crystal; space group; theory; remark; energy of mixing from Ag2HgSiOTe3 and Ag2HgSiOSe3 in the Cm structure [meV/atom]
Ag2HgSiOTe2Se; No. 8; BEEF-vdW; doubtful: it includes the strain energy of another functional's geometry; -1.278